{"formula": "Cu2HfMnS4", "sg": "No. 6", "xc": "r²SCAN+rVV10", "largest atomic magnetic moment [Bohr magnetons]": 4.21, "saturation magnetisation μ_0M_s [T]": 0.00, "E(lowest non-FM order) − E(FM) [meV per magnetic atom]": -23}
{"formula": "La3Mg4O21Sb5", "sg": "No. 1", "xc": "DFT (r2SCAN)", "V/N [Å³ per atom]": 12.7}